First-principles data

[LDA (VWN)] CaAg2In (Fm-3m): near-Fermi-level density of states (DOS, window half-width ≈ 0.2 eV) = 0.436 states/eV per atom
[GGA-PBEsol] TiAl3-type TaPd3: near-Fermi-level density of states (DOS, window half-width ≈ 0.2 eV) = 0.354 states/eV per atom, Fermi velocity averaged over the Fermi surface = 5.319 10⁵ m/s, polarization-averaged intraband plasma energy = 4.461 eV, Drude ħω_p (ab-plane component) = 4.651 eV, c-axis Drude plasma frequency = 4.054 eV, direction-averaged resistivity scaling figure of merit (ρ0λ) = 14.91 10⁻¹⁶ Ω m²
[r²SCAN] Sr2CuO3 (distrontium cuprate) (Immm), +2% biaxial strain in (010), no Poisson relaxation: near-Fermi-level density of states (DOS, window half-width ≈ 0.2 eV) = 0.120 states/eV per atom, ΔE vs. the undeformed cell = 8.489 meV per atom, average in-plane stress (σxx + σyy)/2 (tensile > 0) = 4.467 GPa
[r²SCAN] Y2VPt3 (R-3m): near-Fermi-level density of states (DOS, window half-width ≈ 0.2 eV) = 0.745 states/eV per atom, spin polarization around the Fermi energy = 30.87 %, largest local magnetic moment (spin contribution) = 2.081 μB
[GGA-PBEsol] SrZn2Ga3 (P6/mmm): near-Fermi-level density of states (DOS, window half-width ≈ 0.2 eV) = 0.344 states/eV per atom, isotropic shear modulus μ (Hill approximation) = 24.94 GPa, E_Hill = 65.50 GPa, elastic stiffness constant C11 = 91.26 GPa, elastic stiffness constant C12 = 35.74 GPa, elastic stiffness constant C13 = 38.53 GPa
[DFT-LDA] NiB (nickel monoboride) (Cmcm): near-Fermi-level density of states (DOS, window half-width ≈ 0.2 eV) = 0.273 states/eV per atom, Fermi velocity averaged over the Fermi surface = 4.646 10⁵ m/s
[r²SCAN+D3(BJ)] HfSnSe2Te2 (C2/m), -1% biaxial strain in the (100) plane (remark: doubtful: it relaxed to a cell whose proportions differ from the given one's by over 8%): near-Fermi-level density of states (DOS, window half-width ≈ 0.2 eV) = 0.258 states/eV per atom, ΔE vs. the undeformed cell = 1.595 meV per atom, average in-plane stress (σxx + σyy)/2 (tensile > 0) = -0.917 GPa
[WC] BaZn3Ga (I4mm): near-Fermi-level density of states (DOS, window half-width ≈ 0.2 eV) = 0.558 states/eV per atom
[MS2] W2Nb (Cmcm), +2.4% biaxial strain in the (100) plane: near-Fermi-level density of states (DOS, window half-width ≈ 0.2 eV) = 0.460 states/eV per atom
[EV93] In5N2PAs2 (R3m), +2.4% biaxial strain in the (0001) plane: near-Fermi-level density of states (DOS, window half-width ≈ 0.2 eV) = 0.074 states/eV per atom
[vdW-DF-cx] SrLaCu2Sb2 (P-3m1): near-Fermi-level density of states (DOS, window half-width ≈ 0.2 eV) = 0.353 states/eV per atom
[GGA-PBEsol] AuLi (I4_1/amd): near-Fermi-level density of states (DOS, window half-width ≈ 0.2 eV) = 0.272 states/eV per atom, Fermi velocity averaged over the Fermi surface = 8.953 10⁵ m/s
[GGA-PBEsol] Ti2MoSi6 (C222): near-Fermi-level density of states (DOS, window half-width ≈ 0.2 eV) = 0.286 states/eV per atom, isotropic shear modulus μ (Hill approximation) = 144.1 GPa, E_Hill = 339.2 GPa, Poisson's ratio (Hill) = 0.177, longitudinal sound speed in the polycrystalline material = 8.661 km s⁻¹, speed of sound (shear waves, polycrystal) = 5.426 km s⁻¹
[LAK] FeCoS2 (P-4m2): near-Fermi-level density of states (DOS, window half-width ≈ 0.2 eV) = 0.357 states/eV per atom, Fermi velocity averaged over the Fermi surface = 4.355 10⁵ m/s
[WC] AgInSn (Cm): near-Fermi-level density of states (DOS, window half-width ≈ 0.2 eV) = 0.387 states/eV per atom, Fermi velocity averaged over the Fermi surface = 11.22 10⁵ m/s, polarization-averaged intraband plasma energy = 8.611 eV, direction-averaged resistivity scaling figure of merit (ρ0λ) = 9.073 10⁻¹⁶ Ω m²
[OFR2] hexagonal hafnium diboride, under biaxial strain of +1.5% in the (10-10) plane: near-Fermi-level density of states (DOS, window half-width ≈ 0.2 eV) = 0.096 states/eV per atom, ΔE vs. the undeformed cell = 7.956 meV per atom, average in-plane stress (σxx + σyy)/2 (tensile > 0) = 8.797 GPa